First-principles data

| compound | case | functional | remark | ⟨Sr–X⟩ bond length [angstrom] | min. Sr bond length [angstrom] | Sr-site ECoN | largest deviation of Sr from its ideal lattice site [angstrom] | ⟨Ba–X⟩ bond length [angstrom] | min. Ba bond length [angstrom] |
|---|---|---|---|---|---|---|---|---|---|
| BaTiO3 (perovskite, 8 f.u. cell, 2 Sr in place of Ba, 2 Hf in place of Ti) | single SQS, zero stress, space group Cm | r²SCAN+rVV10 | not checked against measurements | 2.795 | 2.674 | 11.4 | 0.18 | 2.858 | 2.772 |